First-principles data

double perovskite WLaMgNaO₆ in C2/m, #12, Na-site Li (Li_Na), 1 in 4 by HSE06 → calculated largest energy gap near the Fermi level 4.699 eV, calculated ε(lowest unoccupied) − ε(highest occupied) 4.699 eV
MgHfSb in P4/nmm, (001) surface, 7.3 Å film by LDA (remark: doubtful) → density of states within about 0.2 eV of the Fermi energy 0.331 states/eV per atom